Computed values

At the r2SCAN+rVV10 level, KZn4As3 in R3m, No. 160 shows an E_f of -0.35 eV per atom.
According to r²SCAN, Rb2SnO2 in P212121, No. 19 has an E_f of -1.52 eV per atom.
At the r²SCAN level, Lu3Ir8B6 in Fmmm shows an E_f of -0.78 eV per atom.
According to r²SCAN, Rb3IrO2 in P42/mnm, No. 136 has an E_f of -1.02 eV per atom.